Computed values

Q: What does r2SCAN on r2SCAN+rVV10 geometries give for a surface O atom (bonded to 2 Hf, and to C of the adsorbate; level with the adsorbate-free surface's top heavy atom) beside intact adsorbed C2H4 on pristine monoclinic HfO2(001) (areal coverage of 0.95 per square nanometer) (remark: the surface is metastable, as it has a lower form; a bond of the surface opens)?
A: The ground-state q_Bader(O) is -1.25 e and the final-state partial charge on O from Bader analysis, including the charge of the core hole is -0.74 e.